Computed values

PET-OMAD-S (machine-learned potential) gives B substituting for C in Si2CGe [P63mc] (1 in 8) a substitution energy of -1.0 eV. MACE-MPA-0+D3(BJ) (machine-learned potential) predicts that Y substituting for Zr in HfZrO4 [Pmmn] (1 in 8) has a substitution energy of 1.2 eV. DFT (PBEsol) predicts that Cl substituting for O (site 3 of 10) in YScSiO5 [C2] (1 in 20) has a substitution energy of 5.6 eV. SevenNet-l3i5 (machine-learned potential) predicts that O substituting for N in LiCa3MgB3N6 [R-3m] (1 in 12) has a substitution energy of -2.2 eV. DFT (PBE) gives S_Se (site 1 of 2) in Na2Ga2Se3 [C2/m] (1 in 12) a substitution energy of -0.1 eV. r²SCAN+D3(BJ) gives Se_Cl in alpha-BeCl2 (1 in 20) a substitution energy of 2.9 eV. SevenNet-0 (machine-learned potential) predicts that F_O (next to 3 Mg and 3 Zn) in Mg2ZnO3 [P-3m1] (under +3% of biaxial strain in the (0001) plane ({111} on the underlying cubic axes), 1 in 12) has a substitution energy of 1.1 eV. rVV10 gives Fe substituting for Cr in WCr2P3 [P-6m2] (1 in 8) (remark: doubtful: it includes the strain energy of another functional's geometry) a substitution energy of 0.4 eV. SevenNet-l3i5 (machine-learned potential) predicts that F_O (4-fold site) in InCu7O4 [P2/m] (1 in 8) has a substitution energy of -0.2 eV. PBE+D3(BJ) gives Cl substituting for S in 2H-MoS2 [P63/mmc] (under +3.6% of biaxial strain in the (0001) plane, 1 in 16) a substitution energy of 1.1 eV. DFT (PBEsol) predicts that Sb_Pb (site 2 of 2) in Pb2ZrTiO6 [P4mm] (1 in 6) has a substitution energy of 1.4 eV. DFT-LDA gives Bi substituting for Se (next to 2 Ge and 1 Sn) in SnGe3SSe3 [Pm] (1 in 12) (remark: doubtful: it includes the strain energy of another functional's geometry) a substitution energy of 1.6 eV.